Calculated properties

[PBEsol on HSE06 geometries] alpha-Al₂O₃ (R3̄c), aluminum-site silicon paired with aluminum-site zinc, spin-1/2 center with charge +1 and roughly C1 symmetry: net spin on all the Al atoms = 0.00 electrons, net spin on all the O atoms = 0.86 electrons, net spin on all the Si atoms = 0.00 electrons, net spin on all the Zn atoms = 0.14 electrons
[DD-PBE0 on HSE06 geometries] wurtzite AlN, aluminum-site germanium paired with nitrogen-site sulfur, spin-1/2 center with charge -1, near-Cs symmetry: net spin on all the Al atoms = 0.23 electrons, net spin on all the Ge atoms = 0.41 electrons, net spin on all the N atoms = 0.23 electrons, net spin on all the S atoms = 0.13 electrons